First-principles data

- SiGeO₄-LAU (4 NH bridges): PBE perturbation theory for the electronic part and Born charges, with r2SCAN-D4 force constants static permittivity 4.01
- ITW-framework SiGeO₄ with 1 bridging CF₂ groups: PBE perturbation theory for the electronic part and Born charges, with r2SCAN-D4 force constants static permittivity 3.96
- SiO₂ in the Theta-1 (TON) structure with 1 NH groups at bridging sites: PBE-D4 static permittivity 3.68, binding energy of H₂O 47.8 kJ/mol, ρ 1.98 g/cm³
- CHA-type SiO2 with 0 S bridges: PBE-D4 static permittivity 2.90, binding energy of H₂O 27.1 kJ/mol, ρ 1.48 g/cm³